First-principles data

At the ωB97X-D3(BJ) level, the transition state of the gas-phase protolysis WO2Cl2 + (CH3)3CNH2 → WO2((CH3)3CNH)Cl + HCl (singlet path) shows a forming H–Cl bond length of 1.42 angstrom and a MBO(H···Cl) for the bond being formed of 0.71.
At the ωB97X-D3(BJ) level, the reactant-side complex (gas-phase protolysis, Nb(OH)3Cl2 + H2O → Nb(OH)4Cl + HCl) (singlet) shows a separation of the hydrogen and chlorine atoms between which the reaction forms a bond of 2.58 angstrom and a H–Cl Mayer BO (bond made in the reaction) of 0.03.
According to ωB97X-D3(BJ), the gas-phase protolysis MoH2(O)Cl2 + H2 → MoH3(O)Cl + HCl has a length of the new hydrogen–chlorine bond in the second reaction product of 1.28 angstrom and a Mayer bond order of the second product's new hydrogen–chlorine bond of 0.99.
At the ωB97X-D3(BJ) level, the reactant-side complex (gas-phase protolysis, Nb(CH3O)Cl4 + CH3OH → Nb(CH3O)2Cl3 + HCl) (singlet) shows a separation of the hydrogen and chlorine atoms between which the reaction forms a bond of 2.45 angstrom and a H–Cl Mayer BO (bond made in the reaction) of 0.03.
According to ωB97X-D3(BJ), the gas-phase TS for protolytic formation of GeCl3OC(CH3)(O) from GeCl4 and CH3C(O)OH with release of HCl (singlet path) has a forming H–Cl bond length of 1.51 angstrom and a MBO(H···Cl) for the bond being formed of 0.58.
At the ωB97X-D3(BJ) level, the gas-phase adduct of IrCl3 with SiHCl3 preceding the silylation step that forms Ir(SiCl3)Cl2 and HCl (triplet) shows a separation of the hydrogen and chlorine atoms between which the reaction forms a bond of 2.62 angstrom and a H–Cl Mayer BO (bond made in the reaction) of 0.00.
At the ωB97X-D3(BJ) level, the reactant-side complex (gas-phase protolysis, MoO(CH3O)3Cl + CH3OH → MoO(CH3O)4 + HCl) (singlet) shows a separation of the hydrogen and chlorine atoms between which the reaction forms a bond of 2.48 angstrom and a H–Cl Mayer BO (bond made in the reaction) of 0.04.
According to ωB97X-D3(BJ), the reactant-side complex (gas-phase protolysis, MoCl5 + PH3 → Mo(PH2)Cl4 + HCl) (doublet) has a separation of the hydrogen and chlorine atoms between which the reaction forms a bond of 3.01 angstrom and a H–Cl Mayer BO (bond made in the reaction) of 0.00.
According to ωB97X-D3(BJ), the reactant-side complex (gas-phase protolysis, Ta(NH2)3Cl2 + NH3 → Ta(NH2)4Cl + HCl) (singlet) has a separation of the hydrogen and chlorine atoms between which the reaction forms a bond of 2.65 angstrom and a H–Cl Mayer BO (bond made in the reaction) of 0.00.
According to ωB97X-D3(BJ), the transition state of the gas-phase protolysis CrO2Cl2 + (CH3)3CNH2 → CrO2((CH3)3CNH)Cl + HCl (singlet path) has a forming H–Cl bond length of 1.63 angstrom and a MBO(H···Cl) for the bond being formed of 0.53.
According to ωB97X-D3(BJ), the transition state of the gas-phase protolysis Ti(NH2)CpCl2 + NH3 → Ti(NH2)2CpCl + HCl (singlet path, step 2 of 2) has a separation of the hydrogen and chlorine atoms between which the reaction forms a bond of 1.30 angstrom and a H–Cl Mayer BO (bond made in the reaction) of 0.92.
At the ωB97X-D3(BJ) level, the transition state of the gas-phase protolysis TaCl5 + CH3CH2OH → Ta(CH3CH2O)Cl4 + HCl (singlet path) shows a forming H–Cl bond length of 1.43 angstrom and a MBO(H···Cl) for the bond being formed of 0.68.
At the ωB97X-D3(BJ) level, the gas-phase TS for protolytic formation of GeCl3NHN(CH3)2 from GeCl4 and (CH3)2NNH2 with release of HCl (singlet path) shows a forming H–Cl bond length of 1.74 angstrom and a MBO(H···Cl) for the bond being formed of 0.41.
At the ωB97X-D3(BJ) level, the reactant-side complex (gas-phase protolysis, RhClI2 + HI → RhI3 + HCl) (singlet) shows a separation of the hydrogen and chlorine atoms between which the reaction forms a bond of 2.86 angstrom and a H–Cl Mayer BO (bond made in the reaction) of 0.00.